Calculated properties

r2SCAN meta-GGA predicts that a scandium vacancy defect in cubic scandium oxide (charge -3, on the Sc site with 6 O at 2.12 Å, atom: Sc with 6 O at 1.99 to 2.23 Å, 3.2 Å from the defect) has a Sc Bader charge q (ground state) of 2.06 e and a change in Sc Bader charge relative to the perfect crystal of -0.01 e.